amorphous HfO2 with 6.7×10¹⁴ OH/cm², HfCl4 adsorbed on a full inhibitor layer of 1,2-ethanedithiol (bound by ethanedithiol + OH* → C2H5S2* + H2O; 3.3 per nm²), 1.19 nm² cell, gas at 10 Pa
functional: transition-state theory on r²SCAN+rVV10
remark: not checked against measurements; one patch of a glass that a learned potential made; with estimated vibrations
log10 θeq of the intact molecule at 250 °C, neglecting reactions: -3.2

TiN(111) capped by 1 ML O in the next-layer N positions, with one in three O bearing H, dimethylbis(methylcyclopentadienyl)hafnium adsorbed, 1.62 nm² cell, gas at 10 Pa
functional: transition-state theory on rev-vdW-DF2//r²SCAN+rVV10
remark: not checked against measurements
log10 θeq of the intact molecule at 250 °C, neglecting reactions: -5.7

clean copper (111) surface, RuO4 adsorbed on a full inhibitor layer of 1-octanethiol (bound by OctSH → C8H17S* + ½ H2; 6.1 per nm²), 1.48 nm² cell, gas at 10 Pa
functional: transition-state theory on optB88-vdW//r²SCAN+rVV10
remark: not checked against measurements; with estimated vibrations
log10 θeq of the intact molecule at 250 °C, neglecting reactions: -4.7

bare W(110), Mo(C6H6)2 adsorbed on a full inhibitor layer of aniline (bound by aniline → C6H6N* + ½ H2; 2.7 per nm²), 1.48 nm² cell, gas at 10 Pa
functional: transition-state theory on r²SCAN+rVV10
remark: not checked against measurements; a structure isn't fully relaxed; with estimated vibrations
log10 θeq of the intact molecule at 250 °C, neglecting reactions: -5.6

α-cristobalite SiO2(101) slab terminated with chlorine at 4.9 atoms/nm², RuO4 adsorbed, 1.63 nm² cell, gas at 10 Pa
functional: transition-state theory on rev-vdW-DF2//r²SCAN+rVV10
remark: not checked against measurements
log10 θeq of the intact molecule at 250 °C, neglecting reactions: -9.3

clean ruthenium (0001) surface, MoO2Cl2 adsorbed on a full inhibitor layer of butanal (bound by butanal → C4H7O* + ½ H2; 3.8 per nm²), 1.57 nm² cell, gas at 10 Pa
functional: transition-state theory on r²SCAN+rVV10
remark: not checked against measurements; with estimated vibrations
log10 θeq of the intact molecule at 400 °C, neglecting reactions: -2.8